{"compound": "TiC on 2.2 nm HfO2 and 0.4 nm SiO2, cap plane with 1 La, oxygen plane with 3 vacant, contact plane with 4 vacant, second plane with 1 N and 2 O", "method": "drift-diffusion with the PBEsol barrier (HSE06 oxide band edges)", "threshold gate voltage [V]": 0.456, "channel charge density [10¹²/cm²]": 4.37}